Simulation summary

Q: What does PBEsol give for Vac_Mg (q = 0) in Mg2ZnGa9 in P4/mmm (24-atom supercell)?
A: The DOS near E_F (about ±0.4 eV) is 0.366 states/eV per atom.

Q: What does PBEsol+SOC give for Yb4Rh7Sb6 in Im-3m?
A: The DOS near E_F (about ±0.4 eV) is 0.410 states/eV per atom.

Q: What does AM05 give for YNi2Al3 in P6/mmm?
A: The DOS near E_F (about ±0.4 eV) is 0.468 states/eV per atom.

Q: What does BEEF-vdW give for Ga_B in Y2Ru2BSi2 in C2/m (1 out of 4)?
A: The DOS near E_F (about ±0.4 eV) is 0.463 states/eV per atom.

Q: What does GAM give for CaCuAl in Pnma?
A: The DOS near E_F (about ±0.4 eV) is 0.434 states/eV per atom.

Q: What does vdW-DF-cx give for Vac_Ca (q = 0) in CaIr2SiGe in I4mm (25-atom supercell)?
A: The DOS near E_F (about ±0.4 eV) is 0.340 states/eV per atom.

Task: estimate the PBEsol result for C_B in YRh2NiB in P2/m (1 out of 6).
Answer: DOS near E_F (about ±0.4 eV) 0.295 states/eV per atom

Q: What does PBEsol give for Pd_Sr (q = 0) in BaSrMgPd in R3m (28-atom supercell)?
A: The DOS near E_F (about ±0.4 eV) is 0.700 states/eV per atom.

Q: What does PBEsol give for Vac_Pt (q = 0) in PtNiCu2 in I-4m2 (32-atom supercell)?
A: The DOS near E_F (about ±0.4 eV) is 1.179 states/eV per atom, the spin polarisation near the Fermi level is -10.09 %, the net spin magnetic moment per cell is 1.575 Bohr magnetons and the maximum site-projected spin moment is 0.158 Bohr magnetons.

Q: What does vdW-DF3-opt2 give for Ti3GaC in Pm-3m?
A: The DOS near E_F (about ±0.4 eV) is 0.682 states/eV per atom.

Task: estimate the BLYP result for Ge_Si in WRu3Si2 in P4/mmm (doped with 5.56% germanium) (remark: doubtful).
Answer: DOS near E_F (about ±0.4 eV) 0.427 states/eV per atom

Q: What does AM05 give for Cd_Sn in Mn3SnGe2 in P6/mmm (1 out of 6)?
A: The DOS near E_F (about ±0.4 eV) is 0.682 states/eV per atom, the spin polarisation near the Fermi level is -19.65 %, the net spin magnetic moment per cell is 36.44 Bohr magnetons and the maximum site-projected spin moment is 2.268 Bohr magnetons.

Q: What does vdW-DF2 give for Si substituting for Al in In3Al2P5 in C2/m (1 in 6) (remark: doubtful: the cells may differ in a second way, such as a distortion that only some of them made, so their differences needn't come from the stated change)?
A: The DOS near E_F (about ±0.4 eV) is 0.299 states/eV per atom.

Task: estimate the LDA result for Zr6BiSb in Pm-3.
Answer: DOS near E_F (about ±0.4 eV) 1.360 states/eV per atom

Task: estimate the LDA+SOC result for V in Im-3m.
Answer: DOS near E_F (about ±0.4 eV) 1.529 states/eV per atom

Q: What does HSE06 give for Te_Bi (site 3 of 3) in Y4SbBi3 in P2/c (doped with 8.33% tellurium) (remark: doubtful)?
A: The DOS near E_F (about ±0.4 eV) is 0.145 states/eV per atom.

Task: estimate the PBEsol result for Sn_Nb in Ta2NbRu3 in P4/mmm (1 out of 4).
Answer: DOS near E_F (about ±0.4 eV) 0.894 states/eV per atom

Task: estimate the PBEsol result for In substituting for Zn (5-fold site) in Ca2Pt4Zn3Sn in P-4m2 (1 in 12).
Answer: DOS near E_F (about ±0.4 eV) 0.363 states/eV per atom

Task: estimate the vdW-DF3-opt1 result for La2Pt2SbP in P3m1.
Answer: DOS near E_F (about ±0.4 eV) 0.418 states/eV per atom

Q: What does PBEsol give for Sb_Ge in PtNi3GeSi3 in R3 (1 out of 4) (remark: doubtful: the average over energy may be far from the value at the Fermi level itself, and can even change the other way)?
A: The DOS near E_F (about ±0.4 eV) is 0.329 states/eV per atom.

Q: What does TM give for NiCo2Pt in P3m1?
A: The DOS near E_F (about ±0.4 eV) is 0.951 states/eV per atom, the spin polarisation near the Fermi level is -63.87 % and the maximum site-projected spin moment is 1.825 Bohr magnetons.

Task: estimate the PBEsol result for Va_O (q = 0) (site 4 of 4) in HfTiV2O8 in Imm2 (36-atom supercell).
Answer: DOS near E_F (about ±0.4 eV) 0.338 states/eV per atom, spin polarisation near the Fermi level 90.35 %, net spin magnetic moment per cell 8 Bohr magnetons and maximum site-projected spin moment 1.123 Bohr magnetons

Q: What does r2SCAN give for Pd substituting for Sb in Cu3SbS4 in Pmn21 (1 in 4)?
A: The DOS near E_F (about ±0.4 eV) is 0.349 states/eV per atom.

Q: What does r2SCAN give for Vac_Br (q = 0) in Mo3S3Br in R-3 (28-atom supercell)?
A: The DOS near E_F (about ±0.4 eV) is 0.564 states/eV per atom.